DFT results

MgZn3O4 [P-4m2] (+1.5% uniaxial strain along [110]) was studied in rigid-ion Morse (force field), where its lowest ω_opt(Γ) (< 0 if imaginary) equals 113.0 1/cm.